CaMnIrO4 (P2/m); HSE06 (remark: doubtful: it includes the strain energy of another functional's geometry); energy of mixing from Ca2IrO4 and Mn2IrO4 in the Cmmm structure: -70.92 meV/atom